Simulation summary

Task: estimate the optPBE-vdW result for Ti₁₂Fe₃Co (C2/m) (remark: doubtful: it includes the strain energy of another functional's geometry).
Answer: ΔE_mix vs. Immm Ti₃Fe and Immm Ti₃Co 1.878 meV/atom